- Bi2SnCd(110) slab (space group I-42d), 4.7 Å thick film: r2SCAN+SOC computed Eg^dir 0.412 eV